First-principles data

[DFT-HSE06] orthorhombic ordered Rb0.5Li0.5Br [Immm], (100) slab, 4.3-Å-thick slab: calculated band-gap energy = 5.49 eV